compound; symmetry; case; theory; result
MgB9N; R-3m; interstitial Ga; the study of a defect (r2SCAN, against HSE06's band edges); "defect formation energy for a midgap Fermi level, minimized over the allowed atomic chemical potentials 5.84 eV; ΔEf of the interstitial (EF at mid-gap, μ of the pure element) 5.84 eV"
In4GeSe4; Pa-3; H(i) center; the study of a defect (r2SCAN, against HSE06's band edges); defect formation energy for a midgap Fermi level, minimized over the allowed atomic chemical potentials 0.94 eV
wurtzite zinc oxide; P6_3mc; C(O) center; the study of a defect (r2SCAN, against HSE06's band edges); defect formation energy for a midgap Fermi level, minimized over the allowed atomic chemical potentials 4.18 eV
Ca2ZnAsN; P2_1/m; Na(Ca) center; the study of a defect (r2SCAN, against HSE06's band edges); defect formation energy for a midgap Fermi level, minimized over the allowed atomic chemical potentials 0.39 eV
Bi3SbTe6; P2_1/m; Al(i) center; the study of a defect (r2SCAN+rVV10, against HSE06's band edges); "defect formation energy for a midgap Fermi level, minimized over the allowed atomic chemical potentials 0.31 eV; ΔEf of the interstitial (EF at mid-gap, μ of the pure element) -0.71 eV"
Lu2CdO4; Fd-3m; V(O) center; the study of a defect (r2SCAN, against HSE06's band edges); defect formation energy for a midgap Fermi level, minimized over the allowed atomic chemical potentials 1.53 eV
BaAlBO4; Cm; Pd(Al) center; the study of a defect (r2SCAN, against HSE06's band edges); defect formation energy for a midgap Fermi level, minimized over the allowed atomic chemical potentials 2.37 eV
BaSi4O9; P321; interstitial Be; the study of a defect (r2SCAN, against HSE06's band edges, with one trapped carrier's self-interaction removed); "defect formation energy for a midgap Fermi level, minimized over the allowed atomic chemical potentials 0.95 eV; ΔEf of the interstitial (EF at mid-gap, μ of the pure element) -0.76 eV"
SrMg2O3; Immm; C(i) center; the study of a defect (r2SCAN, against HSE06's band edges); "defect formation energy for a midgap Fermi level, minimized over the allowed atomic chemical potentials 4.70 eV; ΔEf of the interstitial (EF at mid-gap, μ of the pure element) 4.70 eV"
ordered Ga0.25Al0.75Sb; P-43m; Zn(Ga) center; the study of a defect (r2SCAN+rVV10, against HSE06's band edges); defect formation energy for a midgap Fermi level, minimized over the allowed atomic chemical potentials 0.01 eV
CsRe6Se8I3; P2_1/c; As(Se) center; the study of a defect (r2SCAN+rVV10, against HSE06's band edges); defect formation energy for a midgap Fermi level, minimized over the allowed atomic chemical potentials 0.42 eV
trigonal magnesium arsenide; -; Na(Mg) center; the study of a defect (r2SCAN, against HSE06's band edges); defect formation energy for a midgap Fermi level, minimized over the allowed atomic chemical potentials -0.37 eV
GaGeO3; P-31m; In(Ge) center; the study of a defect (r2SCAN, against HSE06's band edges, with one trapped carrier's self-interaction removed); defect formation energy for a midgap Fermi level, minimized over the allowed atomic chemical potentials 2.01 eV
InGa2AlO6; C2/c; N(i) center; the study of a defect (r2SCAN, against HSE06's band edges); "defect formation energy for a midgap Fermi level, minimized over the allowed atomic chemical potentials 5.76 eV; ΔEf of the interstitial (EF at mid-gap, μ of the pure element) 4.73 eV"
Mg2ZrO4; C2/m; interstitial Co; the study of a defect (r2SCAN, against HSE06's band edges); "defect formation energy for a midgap Fermi level, minimized over the allowed atomic chemical potentials 1.12 eV; ΔEf of the interstitial (EF at mid-gap, μ of the pure element) 1.12 eV"
ordered Mg0.2Hg0.8Se; I-4m2; Li(i) center; the study of a defect (r2SCAN+rVV10, against HSE06's band edges); "defect formation energy for a midgap Fermi level, minimized over the allowed atomic chemical potentials -0.21 eV; ΔEf of the interstitial (EF at mid-gap, μ of the pure element) -2.09 eV"
BiSbTe3; P2/m; Ni(i) center; the study of a defect (r2SCAN+rVV10, against HSE06's band edges); "defect formation energy for a midgap Fermi level, minimized over the allowed atomic chemical potentials 1.20 eV; ΔEf of the interstitial (EF at mid-gap, μ of the pure element) 0.70 eV"
scheelite-type erbium orthovanadate; -; Ca(i) center; the study of a defect (r2SCAN, against HSE06's band edges); "defect formation energy for a midgap Fermi level, minimized over the allowed atomic chemical potentials 3.08 eV; ΔEf of the interstitial (EF at mid-gap, μ of the pure element) -0.71 eV"
wurtzite-stannite Cu2HgGeS4; Pmn21; interstitial Ag; the study of a defect (r2SCAN, against HSE06's band edges); "defect formation energy for a midgap Fermi level, minimized over the allowed atomic chemical potentials 1.38 eV; ΔEf of the interstitial (EF at mid-gap, μ of the pure element) 1.27 eV"
Cu2ZnSnTe2Se2; C2; S(i) center; the study of a defect (r2SCAN+rVV10, against HSE06's band edges); "defect formation energy for a midgap Fermi level, minimized over the allowed atomic chemical potentials 1.76 eV; ΔEf of the interstitial (EF at mid-gap, μ of the pure element) 1.10 eV"
MgBe2S3; Cc; Ge(S) center; the study of a defect (r2SCAN, against HSE06's band edges); defect formation energy for a midgap Fermi level, minimized over the allowed atomic chemical potentials 2.71 eV
Sr9Sn3O2; P-3m1; F(i) center; the study of a defect (r2SCAN, against HSE06's band edges); "defect formation energy for a midgap Fermi level, minimized over the allowed atomic chemical potentials -0.32 eV; ΔEf of the interstitial (EF at mid-gap, μ of the pure element) -6.68 eV"
Al2CS; I-42d; N(S) center; the study of a defect (r2SCAN, against HSE06's band edges, with one trapped carrier's self-interaction removed); defect formation energy for a midgap Fermi level, minimized over the allowed atomic chemical potentials 2.25 eV
YGG (yttrium gallium garnet); -; N(i) center; the study of a defect (r2SCAN, against HSE06's band edges); "defect formation energy for a midgap Fermi level, minimized over the allowed atomic chemical potentials 5.71 eV; ΔEf of the interstitial (EF at mid-gap, μ of the pure element) 4.68 eV"
AgMg2GaTe4; I-42m; Li(Ga) center; the study of a defect (r2SCAN+rVV10, against HSE06's band edges, with one trapped carrier's self-interaction removed); defect formation energy for a midgap Fermi level, minimized over the allowed atomic chemical potentials 1.00 eV
ZnIn2SnO6; R3; Ni on Sn's site; the study of a defect (r2SCAN, against HSE06's band edges); defect formation energy for a midgap Fermi level, minimized over the allowed atomic chemical potentials 1.35 eV
MgZnSn2As4; I-4; Cl(i) center; the study of a defect (r2SCAN+rVV10, against HSE06's band edges); "defect formation energy for a midgap Fermi level, minimized over the allowed atomic chemical potentials 3.18 eV; ΔEf of the interstitial (EF at mid-gap, μ of the pure element) 0.53 eV"
aluminum tantalate; C2/m; Na(i) center; the study of a defect (r2SCAN, against HSE06's band edges, with one trapped carrier's self-interaction removed); "defect formation energy for a midgap Fermi level, minimized over the allowed atomic chemical potentials -0.84 eV; ΔEf of the interstitial (EF at mid-gap, μ of the pure element) -2.36 eV"
hexagonal BaAl2O4; P63; interstitial Ag; the study of a defect (r2SCAN, against HSE06's band edges); "defect formation energy for a midgap Fermi level, minimized over the allowed atomic chemical potentials 1.67 eV; formation energy of interstitial Ag at mid-gap, referenced to elemental Ag 1.67 eV"
β-gallium(III) selenide; Cc; C(Se) center; the study of a defect (r2SCAN, against HSE06's band edges); "defect formation energy for a midgap Fermi level, minimized over the allowed atomic chemical potentials 3.02 eV; E_form (lowest-energy defect site, midgap EF, growth conditions favouring the defect) 3.02 eV"
ordered Ga0.875Al0.125As; F-43m; Zn(Al) center; the study of a defect (r2SCAN, against HSE06's band edges); "defect formation energy for a midgap Fermi level, minimized over the allowed atomic chemical potentials -0.15 eV; E_form (lowest-energy defect site, midgap EF, growth conditions favouring the defect) -0.15 eV"
orthorhombic calcium zirconate; Pnma; Cl(i) center; the study of a defect (r2SCAN, against HSE06's band edges); "defect formation energy for a midgap Fermi level, minimized over the allowed atomic chemical potentials 4.09 eV; ΔEf of the interstitial (EF at mid-gap, μ of the pure element) 2.79 eV"